Simulation summary

Si-terminated bare CoSi2(111) surface (outermost trilayer Si-Co-Si), C atom (bonded to 3 H and O; one of 4 alike) of intact adsorbed Ti(OMe)4, areal coverage of 0.91 per square nanometer by r2SCAN ΔSCF on r2SCAN+rVV10 geometries (remark: its lab check passed, but had no case like this) => core-level C 1s binding energy (from the Fermi level, calibrated to one measured line) 286.60 eV
fivefold-coordinated site on GaF3(01-12), ligand transfer F* + SOCl2 → Cl* + SOFCl, which hands Cl to a top Ga atom (originally bonded to 5 F), surface area of 2.01 nm² per cell by HSE06-D3(BJ)//r2SCAN+rVV10 (remark: r2SCAN+rVV10 missed its lab check on barriers; the barrier may be largely the molecule's release from another site) => activation barrier (from the adsorbed state) 1.08 eV, transition-state energy (relative to the separated reactants) -0.23 eV, reverse barrier (from the adsorbed products) 0.33 eV
a free-standing (100) film of 6 cation layers cut from polar orthorhombic (Pca21) HfO2, polar axis c, 1×2 cell, bare, doped with 1 Ca for Hf and 1 O vacancy per 51 Å² cell, dopants in the outermost cation layer by PBEsol on r2SCAN+rVV10 geometries (remark: not checked against measurements; the doped film is only metastable) => solution energy (taking up rock-salt CaO and giving off monoclinic HfO2) -0.224 eV per Ca, change on doping in the vacuum-level step (face near the dopants minus far face) -0.87 eV
bixbyite diindium trioxide [Ia-3, No. 206], substitutional beryllium on the indium site, charge -1, C1 symmetry, further mode above the host's phonon bands: the only one, largest on an O with 3 In as neighbours by r²SCAN => harmonic wavenumber 679 cm-1
amorphous Al2O3 with 7.2 F per nm², F atom (bonded to C; one of 6 alike) of intact adsorbed hexafluoroacetylacetone (enol), coverage 0.90 per nm² by r2SCAN+rVV10 (remark: one small patch, and a learned potential made the glass; the surface is metastable, as it has a lower form) => bond length F-C 1.33 Å, height above the adsorbate-free surface's top heavy atom 2.5 Å
free-standing ZrO2 slab (parent phase: tetragonal P42/nmc, orientation: (101), cation layers: 6), indexed on a 3.6 × 3.6 × 5.2 Å cell, with 2 H2O taken up on each face, doped with 2 N for O and 1 O vacancy per 45 Å² cell, dopants in the second cation layer by r2SCAN+rVV10 (remark: not checked against measurements; includes a lasting rearrangement of the host) => mean number of cations bound to N 4, mean bond length of N 2.150 Å, mean Bader charge of N -1.70 e, shortest distance from N to O vacancy 3.37 Å, shortest distance from N to N 3.49 Å, shortest distance from O vacancy to N 3.39 Å
gas-phase abstraction pathway from W(CH3)6 + OH to W(CH2)(CH3)5 + H2O by ωB97X-D3(BJ) => activation entropy at 298 K and 1 bar (from separated reactants, doublet path) -130.4 J/(mol K), zero-point contribution to the activation enthalpy (from separated reactants, doublet path) 0.3 kJ/mol
gas-phase reaction SiCl4 + CH3CH2OH → SiCl3OCH2CH3 + HCl by ωB97M-V//ωB97X-D3(BJ) => Eckart tunneling factor at the highest transition state (100 °C) 1.1, Eckart tunneling factor at the highest transition state (200 °C) 1, Eckart tunneling factor at the highest transition state (300 °C) 1, Eckart tunneling factor at the highest transition state (400 °C) 1
(-111) surface of β-ZrF4, reaction Zr(OCH3)2* + F* + CH3OH(g) → Zr(OCH3)3* + HF(g) at a top Zr atom (originally bonded to 6 F), surface area of 1.80 nm² per cell by ωB97M-V//r2SCAN+rVV10 (remark: not checked against measurements; a state may be metastable) => reaction energy of the ligand's uptake 0.37 eV
amorphous In-Ga-Zn-O (In:Ga:Zn = 4:2:3), Zn atom (bonded to 3 O and 1 H; to 4 O without the defect; 2.13 Å from the defect) at an O vacancy with one H 2.7 Å away (charge -1; as H on metal; the missing O was bonded to 1 In, 1 Ga and 1 Zn; the metals nearest to the vacant site are Zn at 1.8 Å, In at 1.8 Å, In at 2.8 Å, In at 2.9 Å and Ga at 3.1 Å) by LAK on r2SCAN geometries (remark: such values missed their lab check; a learned potential made the glass; metals trap two of the electrons, and in HSE06 such forms are almost never as stable as charge +1) => quadrupole coupling C_Q of ⁶⁷Zn -46.6 MHz
the gas-phase dissociative ionization e⁻ + W(CO)3(PH3) → W(CO)2(PH3)⁺ + CO + 2 e⁻ by CCSD(T)//ωB97X-D3(BJ) (remark: not checked against measurements; a ground state's spin is unsure) => thermochemical threshold energy at 0 K 9.40 eV
amorphous In-Ga-Zn-O (In:Ga:Zn = 1:4:1), In atom (bonded to 5 O at 2.00 to 2.24 Å), pristine, quenched model 7 by LAK on r2SCAN geometries (remark: such values missed their lab check, which had only other elements; a learned potential made the glass) => quadrupole coupling C_Q of ¹¹⁵In 136 MHz